compound & space group & case & theory & remark & result & experimental value \\
\hline
ordered NiGe$_{0.25}$Si$_{0.75}$ & R3 & +2.4% equibiaxial strain in (0001), other strain components zero & TPSS & - & calculated electronic band gap 0.00 eV & - \\
ordered InTe$_{0.25}$Se$_{0.25}$S$_{0.5}$ & Pm & - & MACE-MPA-0 (machine-learned potential) & doubtful: it relaxed to a cell whose proportions differ from the given one's by over 8% & Hill shear modulus 10.73 GPa; Hill-averaged Young's modulus 27.40 GPa; Poisson's ratio ν$_H$ in the Hill approximation 0.277; longitudinal acoustic velocity (polycrystalline average) 2.573 km/s; transverse acoustic velocity v$_T$ in polycrystalline form 1.428 km/s; Debye temperature from elastic constants 154.5 K & - \\
Ge$_2$InO$_6$Ta & Fm$\bar{3}$m & - & DFT-LDA & - & volume 12.9 Å³/atom & - \\
CTa & R3m & - & DFT-LDA & doubtful: it includes the strain energy of another functional's geometry & ΔH$_f$ 0.10 eV/atom & CTa (fcc, Fm-3m): formation enthalpy -150.7 kJ/mol (298 K) \\
CdCl2-type I$_2$Ni & - & - & rev-vdW-DF2 & not the ground state & magnetic moment per atom 0.65 Bohr magnetons per atom & - \\
NW & P6$_3$/mmc & uniaxially strained by +2.25% along [1$\bar{1}$00], zero transverse strain & DFT (PBE) & - & DOS within ~0.2 eV of E$_F$ 0.329 states/eV per atom; energy relative to the unstrained structure 9.654 meV per atom; longitudinal stress in uniaxial tension (+) or compression (−) 13.79 GPa & - \\
AlO$_3$Sc & Cm & - & DFT-LDA & - & ΔH$_f$ -3.51 eV/atom & - \\
N$_8$PbSi$_5$ & F$\bar{4}$3m & - & GLLB-SC & - & conduction-band effective mass 0.24 m_0 & - \\